Simulation summary

AgCuCl2 in P3m1, No. 156, +2.4% biaxial strain in the (0001) plane by PET-OMat-S (machine-learned potential) => lowest q = 0 optical phonon frequency ν_opt (minus sign if imaginary) 21.40 cm^-1
HgZn5S6 in Pm, No. 6, on the lattice of HgZn5Se6 by HSE06@PBE => calculated lowest direct bandgap 1.886 eV
Al4MgZnO8 in F-43m, No. 216, -1% biaxial strain in the (111) plane by PBE => E(ε) − E(0) 2.785 meV per atom, mean in-plane stress (negative in compression) -4.299 GPa
Hf3Mo2CrN6 in P3m1, No. 156, +2% uniaxial strain along [11-20] by PBEsol (remark: not the ground state) => density of states N(E) averaged over approximately EF ± 0.4 eV 0.420 states/eV per atom, spin polarization near EF 6.12 %, maximum atom-resolved spin moment 1.714 Bohr magnetons, E(ε) − E(0) 4.758 meV per atom, uniaxial stress (tension positive) 7.211 GPa